{"formula": "Ce4HfO10", "sg": "R-3m", "xc": "DFT-r2SCAN", "volume per atom [A^3/atom]": 13}
{"formula": "Li4BaAs2", "sg": "R-3m", "xc": "DFT-r2SCAN", "volume per atom [A^3/atom]": 21}
{"formula": "ZrAs2O7 (zirconium pyroarsenate)", "sg": "C2/c", "xc": "DFT-r2SCAN", "volume per atom [A^3/atom]": 14}
{"formula": "CsTl5Bi2", "sg": "Immm", "xc": "r2SCAN+rVV10", "volume per atom [A^3/atom]": 36}
{"formula": "SrMg11Ag", "sg": "C2/m", "xc": "DFT-r2SCAN", "volume per atom [A^3/atom]": 24}
{"formula": "NiRuAs6", "sg": "C2/m", "xc": "DFT-r2SCAN", "volume per atom [A^3/atom]": 19}
{"formula": "CsK2BO3", "sg": "Pmmn", "xc": "DFT-r2SCAN", "volume per atom [A^3/atom]": 18}
{"formula": "Zr2Ir4P3", "sg": "P-62m", "xc": "DFT-r2SCAN", "volume per atom [A^3/atom]": 15}
{"formula": "RbAuUTeSe2", "sg": "Cmcm", "xc": "r2SCAN+rVV10", "volume per atom [A^3/atom]": 31}
{"formula": "TmScO2Se", "sg": "P2_1/m", "xc": "DFT-r2SCAN", "volume per atom [A^3/atom]": 17}
{"formula": "Na2LiCoF6", "sg": "I4/m", "xc": "r2SCAN+U", "volume per atom [A^3/atom]": 11}
{"formula": "LiCd2MoF8", "sg": "Cmmm", "xc": "r2SCAN+U", "volume per atom [A^3/atom]": 14}
{"formula": "W2O3(PO4)2", "sg": "Pnnm", "xc": "DFT-r2SCAN", "volume per atom [A^3/atom]": 13}
{"formula": "Na3Ce2SmS6", "sg": "C2/m", "xc": "DFT-r2SCAN", "volume per atom [A^3/atom]": 25}
{"formula": "Sr6IrZn2", "sg": "P2_1/c", "xc": "DFT-r2SCAN", "volume per atom [A^3/atom]": 39}
{"formula": "NaLiPu2S4", "sg": "Cmcm", "xc": "DFT-r2SCAN", "volume per atom [A^3/atom]": 24}
{"formula": "Co3Ni4Pt4", "sg": "Immm", "xc": "DFT-r2SCAN", "volume per atom [A^3/atom]": 13}
{"formula": "BaGdO3", "sg": "Imma", "xc": "DFT-r2SCAN", "volume per atom [A^3/atom]": 17}
{"formula": "Pt4Zn5Ga2", "sg": "P2/m", "xc": "DFT-r2SCAN", "volume per atom [A^3/atom]": 16}
{"formula": "RbCrP2O5S2", "sg": "C2", "xc": "DFT-r2SCAN", "volume per atom [A^3/atom]": 19}
{"formula": "Y3Pt12Ga", "sg": "P4/mmm", "xc": "DFT-r2SCAN", "volume per atom [A^3/atom]": 17}
{"formula": "Sc3RhN", "sg": "Cmcm", "xc": "DFT-r2SCAN", "volume per atom [A^3/atom]": 16}
{"formula": "La2Pt3AgSi4", "sg": "P-4m2", "xc": "DFT-r2SCAN", "volume per atom [A^3/atom]": 19}
{"formula": "SrB2Se6", "sg": "Cmce", "xc": "r2SCAN+rVV10", "volume per atom [A^3/atom]": 24}
{"formula": "NaPdAuO4", "sg": "Imma", "xc": "DFT-r2SCAN", "volume per atom [A^3/atom]": 13}
{"formula": "AgGeO3", "sg": "Pmma", "xc": "r2SCAN+rVV10", "volume per atom [A^3/atom]": 13}
{"formula": "Cs3Ca2Br4Cl3", "sg": "Immm", "xc": "r2SCAN+rVV10", "volume per atom [A^3/atom]": 36}
{"formula": "K2ZrTe3", "sg": "P21/c", "xc": "r2SCAN+rVV10", "volume per atom [A^3/atom]": 36}
{"formula": "Y3Mg3Rh2Pt", "sg": "P-62m", "xc": "DFT-r2SCAN", "volume per atom [A^3/atom]": 21}
{"formula": "Nb4Mn2Si5", "sg": "Ibam", "xc": "DFT-r2SCAN", "volume per atom [A^3/atom]": 14}
{"formula": "BaAu6Ge", "sg": "R-3m", "xc": "DFT-r2SCAN", "volume per atom [A^3/atom]": 23}
{"formula": "Ba4Zn3In", "sg": "I4/mmm", "xc": "DFT-r2SCAN", "volume per atom [A^3/atom]": 35}